compound & space group & system & method & remark & result \\
\hline
ordered Ge$_{0.8}$Si$_{0.2}$ & C2/m, No. 12 & neutral $\mathrm{Si_{Ge}}$ defect (site 3 of 4), Si-rich case, periodic cell with 30 atoms & GGA-PBEsol & - & defect formation energy 0.06 eV \\
Cs2NiH4 & I4/mmm & (100) surface, 6.1 Å film & r²SCAN & - & conduction band minimum below the vacuum level 1.07 eV \\
HfPtSe$_2$Te$_2$ & P-3m1, No. 164 & neutral $\mathrm{V_{Hf}}$ defect, periodic cell with 24 atoms & LDA & - & density of electronic states g(E) within roughly 0.4 eV on either side of the Fermi level 0.401 states/eV per atom \\
francium lead antimonide (FrPbSb) & C2/m, No. 12 & (110) surface plane, thickness t = 8.6 Å & HSE06 & - & theoretical band-gap energy 0.79 eV \\
Cu$_2$CdGeTe$_4$ & I-42m, No. 121 & $\mathrm{Ga_{Cd}}$ defect, 1/5 substitution & GGA-PBEsol & doubtful & substitution energy 0.26 eV \\
HfCoAl5 & P4/mmm & neutral Co-on-Al antisite (12-fold site), 28-atom cell, from the pure elements & LDA & - & defect formation energy -0.64 eV \\
ordered ScSe$_{0.5}$S$_{0.5}$ & P6$_3$/mmc, No. 194 & neutral $\mathrm{V_{Sc}}$ defect, 32-atom supercell, referenced to the pure elements & HSE06 & doubtful: it includes the strain energy of another functional's geometry & defect formation energy 1.28 eV \\
InGa2P3 & C2 & (100) surface, 5.9 Å film & HSE06 & - & average nearest-neighbor distance 2.375 Å; film thickness t from the outermost nuclear positions 4.282 Å; minimum distance between any two atoms 2.314 Å \\